First-principles data

Within PBE+D4, Ga$_{2}$Al$_{3}$As$_{4}$Sb(11$\bar{2}$0) surface (space group R3m, No. 160) (6.1 Å thick film) (remark: doubtful: it includes the strain energy of another functional's geometry) is found to have an E$_{surf}$ of 0.87 J/m2.
Neutral antisite Al on the Ga sublattice (Al$_{Ga}$) (site 2 of 2) in Ga$_{2}$AlBN$_{4}$ (space group Pm, No. 6) (pure-element reservoirs, 32-atom supercell) was studied in PBEsol+D3(BJ) (remark: doubtful: it includes the strain energy of another functional's geometry), where its defect formation enthalpy ΔH$_{f}$ equals -1.81 eV.